Calculations on a single W adatom on clean GaN(10-10) with r²SCAN+rVV10 (remark: a lower site may have been missed; functionals disagree on its spin) yield a shortest adatom–N bond length at the saddle point of the hop with the lowest activation energy of 1.89 Å, a height above the topmost atom of the clean surface at the saddle point of the lowest-barrier hop of 1.47 Å, a q_Bader at the saddle point of the easiest hop of 0.76 e and an absolute Hirshfeld spin moment of the adatom at the saddle point of the easiest hop of 3.06 Bohr magnetons.
With r²SCAN+rVV10, we obtain for a single W adatom on clean AlN(10-10) a nearest-neighbor N distance at the lowest-energy site of 2.07 Å, an adatom height at the lowest-energy site, relative to the outermost atom of the clean surface of 1.47 Å, a Bader charge q in the most favorable site of 0.04 e and an adatom local spin magnetic moment, magnitude, by Hirshfeld analysis at the energetically most favorable site of 2.04 Bohr magnetons.
Calculations on a single Ti adatom on bare TiN(100) with r²SCAN+rVV10 (remark: the program warned about an electronic state) yield a nearest-neighbor N distance at the lowest-energy site of 1.90 Å, an adatom height at the lowest-energy site, relative to the outermost atom of the clean surface of 1.88 Å, a Bader charge q in the most favorable site of 0.38 e and an adatom local spin magnetic moment, magnitude, by Hirshfeld analysis at the energetically most favorable site of 1.26 Bohr magnetons.
Calculations on a single Ru adatom on bare β-Si3N4(0001) with r²SCAN+rVV10 (remark: the surface is metastable, as it has a lower form) yield a shortest adatom–N bond length at the saddle point of the hop with the lowest activation energy of 2.05 Å, a height above the topmost atom of the clean surface at the saddle point of the lowest-barrier hop of 0.44 Å, a q_Bader at the saddle point of the easiest hop of 0.75 e and an absolute Hirshfeld spin moment of the adatom at the saddle point of the easiest hop of 1.30 Bohr magnetons.
Calculations on an isolated Mo adatom on Cu(100) covered with 0.25 ML of N with r²SCAN+rVV10 (remark: the added element's arrangement is assumed) yield a shortest adatom–N bond length at the saddle point of the hop with the lowest activation energy of 1.72 Å, a height above the topmost atom of the clean surface at the saddle point of the lowest-barrier hop of 1.38 Å, a q_Bader at the saddle point of the easiest hop of 0.94 e and an absolute Hirshfeld spin moment of the adatom at the saddle point of the easiest hop of 1.99 Bohr magnetons.